How well do first-principles methods describe TiO2-OI?

Density
- experiment: 4.123 g/cm³ (brookite, from unit cell)
- experiment: 4.17 g/cm³ (brookite, given as relative density)
- experiment: 4.1 g/cm³ (brookite, specific gravity)
- experiment: 4130 kg/m³, or 4.13 g/cm³ (brookite, calculated from lattice parameters)
- calculated, DFT-r2SCAN: 4.61 g/cm³
- calculated, r2SCANh: 4.65 g/cm³
- calculated, DFT-HSE06: 4.66 g/cm³
- calculated, HSE06+D3: 4.76 g/cm³
- calculated, r2SCAN+U: 4.76 g/cm³

Static dielectric constant
- experiment: 78 (brookite)
- experiment: 80 (brookite, natural mineral sample)
- calculated, r2SCANh: 30
- calculated, DFT-HSE06: 29.7